| formula | space group | functional | remark | result |
|---|---|---|---|---|
| Pb₆SiO₈ | F4̄3m | SevenNet-0 (machine-learned potential) | - | vL (polycrystal) 2.350 km/s; transverse wave speed cT in a polycrystalline solid 1.308 km/s; Debye temperature ΘD from the average sound velocity 158.2 K |
| Mn4SnC2As | P-6m2 | HSE06 | not the ground state; doubtful | V/N 15 Å³/atom |
| Pb₂SiGe₂ | R3m | r2SCAN | - | calculated bandgap energy 0.0 eV |
| HfCu₄Zn | F4̄3m | PET-OMat-S (machine-learned potential) | - | Hill shear modulus 56.39 GPa; E_VRH 148.2 GPa; elastic stiffness constant C11 183.4 GPa; elastic stiffness constant C12 107.1 GPa; elastic stiffness constant C44 73.25 GPa; νH 0.314 |